Computed values

PBE run on RbIF6 [R-3m] finished: magnetic moment per atom = 0.00 μB/atom
r2SCAN run on Ti3N4 [I4/mmm] finished: volume per atom = 10.2 Å3/atom